Cu2Sb-type AlMnGe, As atom occupying a Ge lattice site (AsGe), sublattice concentration 1/8
functional: optPBE-vdW
density of states within about 0.4 eV of the Fermi level: 0.570 states/eV per atom
spin polarisation near the Fermi level: -45.80 %
net spin moment of the cell: 13.06 μB
largest spin moment on one atom: 1.660 μB

Pt8Cr2V (001) [No. 71], 5.8 Å thin film
functional: PBEsol+SOC
work function: 5.07 eV